At the rev-vdW-DF2 on r2SCAN+rVV10 geometries level, single K atom on freestanding GaS monolayer with one S vacancy in the top S layer (remark: the same calculation in r2SCAN+rVV10 missed its lab check; may not be converged) shows a transition-state energy for penetration relative to the free atom of 1.23 eV and a transition-state energy of through-layer migration, adatom on the pristine layer as reference of 2.37 eV.

At the RPBE on r2SCAN+rVV10 geometries level, one Hf atom on free-standing pristine monolayer 1T-TiS2 (remark: the same calculation in r2SCAN+rVV10 missed its lab check) shows a transition-state energy for penetration relative to the free atom of -4.67 eV.

At the r2SCAN+rVV10 level, one Sn atom on free-standing monolayer 1T-SnS2 with one S vacancy in the upper face (remark: this method missed its lab check) shows a transition-state energy for penetration relative to the free atom of -1.01 eV, a formation energy of the pass-through transition state, referenced to bulk Sn of 2.38 eV and a transition-state energy of through-layer migration, adatom on the pristine layer as reference of 1.33 eV.

According to RPBE on r2SCAN+rVV10 geometries, a lone titanium (Ti) atom on free-standing monolayer h-BN with a six-atom vacancy (one ring) singly H-terminated at each of 6 rim atoms (remark: the same calculation in r2SCAN+rVV10 missed its lab check; an electronic state is unsure) has a transition-state energy for penetration relative to the free atom of -0.12 eV and a transition-state energy of through-layer migration, adatom on the pristine layer as reference of 0.25 eV.

According to RPBE on r2SCAN+rVV10 geometries, one Mo atom on free-standing pristine monolayer 1H-WSe₂, at 6% biaxial tension (remark: the same calculation in r2SCAN+rVV10 missed its lab check; may not be converged) has a transition-state energy for penetration relative to the free atom of -0.53 eV.

At the HSE06+rVV10 on r2SCAN+rVV10 geometries level, one Ir atom adsorbed on freestanding graphene with an SW defect (remark: the same calculation in r2SCAN+rVV10 missed its lab check; the atom heals the defect; the highest hop lies on one face, not in the crossing) shows a transition-state energy for penetration relative to the free atom of -0.06 eV and a transition-state energy of through-layer migration, adatom on the pristine layer as reference of 1.12 eV.

According to rev-vdW-DF2 on r2SCAN+rVV10 geometries, h-BN monolayer, free-standing, with a 21.8° tilt grain boundary of 5- and 7-membered rings with like-atom N-N bonds, and one Ru atom (remark: the same calculation in r2SCAN+rVV10 missed its lab check; the highest hop lies on one face, not in the crossing) has a transition-state energy for penetration relative to the free atom of -0.22 eV and a transition-state energy of through-layer migration, adatom on the pristine layer as reference of 0.93 eV.

According to rev-vdW-DF2 on r2SCAN+rVV10 geometries, an Cu adatom on a free-standing 1H-MoS₂ monolayer with a single top-side S vacancy, biaxially stretched by 4% (remark: the same calculation in r2SCAN+rVV10 missed its lab check; the top is a crossing of two electronic states) has a transition-state energy for penetration relative to the free atom of -0.34 eV and a transition-state energy of through-layer migration, adatom on the pristine layer as reference of 1.36 eV.

At the RPBE on r2SCAN+rVV10 geometries level, one Li atom on free-standing pristine monolayer 1T-ZrS2 (remark: the same calculation in r2SCAN+rVV10 missed its lab check; may not be converged) shows a transition-state energy for penetration relative to the free atom of 0.46 eV.

According to RPBE on rev-vdW-DF2 geometries, one Zr atom on free-standing monolayer 1H-NbS2 with two S vacancies, one in each face and as close as they can be (remark: the same calculation in r2SCAN+rVV10 missed its lab check) has a transition-state energy for penetration relative to the free atom of -4.70 eV and a transition-state energy of through-layer migration, adatom on the pristine layer as reference of 2.41 eV.

At the rev-vdW-DF2 on r2SCAN+rVV10 geometries level, isolated Mo atom on substrate-free 1T-TiS₂ single layer with a cross-layer S vacancy pair on nearest-neighbour top and bottom sites (remark: the same calculation in r2SCAN+rVV10 missed its lab check; the empty opening is metastable) shows a transition-state energy for penetration relative to the free atom of -3.42 eV and a transition-state energy of through-layer migration, adatom on the pristine layer as reference of 1.59 eV.

According to RPBE on r2SCAN+rVV10 geometries, one Li atom on free-standing graphene with a six-atom hole (one ring) whose 6 rim atoms each carry one H (remark: the same calculation in r2SCAN+rVV10 missed its lab check) has a transition-state energy for penetration relative to the free atom of 0.12 eV and a transition-state energy of through-layer migration, adatom on the pristine layer as reference of 1.15 eV.

At the HSE06+rVV10 on r2SCAN+rVV10 geometries level, one Fe atom on a suspended graphene membrane with two adjacent carbon atoms missing (remark: the same calculation in r2SCAN+rVV10 missed its lab check; may not be converged) shows a transition-state energy for penetration relative to the free atom of -5.34 eV and a transition-state energy of through-layer migration, adatom on the pristine layer as reference of -5.20 eV.

At the rev-vdW-DF2 on r2SCAN+rVV10 geometries level, one Nb atom on a perfect, vacancy-free 1T-TiS₂ ML sheet (freestanding) (remark: the same calculation in r2SCAN+rVV10 missed its lab check) shows a transition-state energy for penetration relative to the free atom of -5.23 eV.

At the RPBE-D3(0) on r2SCAN+rVV10 geometries level, one P atom on ML h-BN (freestanding, no defects) (remark: r2SCAN+rVV10 missed the one such barrier measured; bonds of the sheet break open; the guest pulls one of the sheet's atoms from its place; partly strain, at r2SCAN+rVV10's lattice constant) shows a transition-state energy for permeation relative to the free atom of 5.61 eV.

At the HSE06+rVV10 on r2SCAN+rVV10 geometries level, an isolated Hf atom on unsupported graphene with a divacancy whose rim has 4 C sites occupied by O (remark: the same calculation in r2SCAN+rVV10 missed its lab check) shows a transition-state energy for penetration relative to the free atom of -4.24 eV and a transition-state energy of through-layer migration, adatom on the pristine layer as reference of -2.61 eV.

According to HSE06-D3(BJ) on r2SCAN+rVV10 geometries, an isolated B atom on suspended monolayer h-BN with one N monovacancy (the relaxed defect's two sides differ, and one is called the upper) (remark: r2SCAN+rVV10 missed the one such barrier measured; changing places with one of the sheet's atoms may be far easier; partly strain, at r2SCAN+rVV10's lattice constant) has a transition-state energy for permeation relative to the free atom of -7.12 eV and an energy relative to an adatom on the pristine sheet (at the transition state for passing through) of -6.53 eV.

At the HSE06+rVV10 on r2SCAN+rVV10 geometries level, one Sn atom on free-standing graphene with a four-atom hole (one C and its three neighbours) (remark: the same calculation in r2SCAN+rVV10 missed its lab check; a lower path may be missing) shows a transition-state energy for penetration relative to the free atom of -0.98 eV and a transition-state energy of through-layer migration, adatom on the pristine layer as reference of -0.52 eV.

According to RPBE on r2SCAN+rVV10 geometries, one Ru adatom on unsupported monolayer 1H-MoS₂ with both S sites of one vertical column occupied by O (remark: the same calculation in r2SCAN+rVV10 missed its lab check) has a transition-state energy for penetration relative to the free atom of 0.98 eV and a transition-state energy of through-layer migration, adatom on the pristine layer as reference of 3.24 eV.

At the RPBE on r2SCAN+rVV10 geometries level, isolated Mn atom on defective free-standing ML 1H-MoTe₂ (one V_Te, upper Te sublayer) (remark: the same calculation in r2SCAN+rVV10 missed its lab check; the path didn't fully converge) shows a transition-state energy for penetration relative to the free atom of -1.39 eV and a transition-state energy of through-layer migration, adatom on the pristine layer as reference of -1.22 eV.

At the r2SCAN+rVV10 level, one manganese atom on free-standing monolayer 1H-MoSe₂ with a vacancy of one molybdenum and three of its selenium neighbours (cut from the upper face) (remark: this method missed its lab check; the top is a crossing of two electronic states) shows a transition-state energy for penetration relative to the free atom of -4.17 eV, a formation energy of the pass-through transition state, referenced to bulk Mn of -0.72 eV and a transition-state energy of through-layer migration, adatom on the pristine layer as reference of -3.29 eV.

According to RPBE on r2SCAN+rVV10 geometries, single Ir atom on freestanding 1H-WS₂ monolayer with two adjacent S vacancies in the top S layer (remark: the same calculation in r2SCAN+rVV10 missed its lab check; the highest hop lies on one face, not in the crossing) has a transition-state energy for penetration relative to the free atom of -1.16 eV and a transition-state energy of through-layer migration, adatom on the pristine layer as reference of 0.90 eV.

At the rev-vdW-DF2 on r2SCAN+rVV10 geometries level, one Mo atom on free-standing monolayer 1T-SnS2 with one S vacancy in the upper face (remark: the same calculation in r2SCAN+rVV10 missed its lab check; may not be converged; the highest hop lies on one face, not in the crossing) shows a transition-state energy for penetration relative to the free atom of -3.79 eV and a transition-state energy of through-layer migration, adatom on the pristine layer as reference of 0.95 eV.

According to r2SCAN+rVV10, one W atom on a free-standing pristine MoS₂ monolayer with the trigonal prismatic 1H structure (remark: this method missed its lab check) has a transition-state energy for penetration relative to the free atom of -0.35 eV and a formation energy of the pass-through transition state, referenced to bulk W of 8.01 eV.